DFT results

Task: estimate the r2SCAN meta-GGA result for aluminum vanadium oxide (Al<sub>2</sub>V<sub>4</sub>O<sub>13</sub>) (C2/m, No. 12).
Answer: V/N 11.2 Å3/atom

Q: What does r2SCAN meta-GGA give for thallium tantalum fluoride (TlTaF<sub>6</sub>) (R-3m, No. 166)?
A: The V/N is 16.9 Å3/atom.